Formula	Space group	Case	Theory	Net moment [μB per atom]
cubic VH₂	Fm3̄m, #225	cell parameters taken from NbH₂	PBE	0.5
trigonal VTaCN	P3m1, #156	cell parameters taken from TaNbCN	PBEsol	0.2